## tetragonal SrNb₂As₂ (I4/mmm)
DFT-r2SCAN results
intraband plasma frequency: 3.75 eV
rms Fermi velocity ⟨v_F²⟩^(1/2): 5.58 ×10⁵ m/s
ρλ: 20.7 ×10⁻¹⁶ Ω m²
minimum plasma frequency: 2.20 eV
largest principal plasma frequency: 4.32 eV
resistivity scaling figure of merit ρλ for the best axis: 16.4 ×10⁻¹⁶ Ω m²